DFT results

| Crystal | Space group | System | Method | net spin magnetisation per cell [Bohr magnetons] | Maximum atom-resolved spin moment [Bohr magnetons] |
|---|---|---|---|---|---|
| SrLaNiO4 | I4mm | Co substituting for Ni, 1 in 5 | r2SCAN meta-GGA | 4 | 0.998 |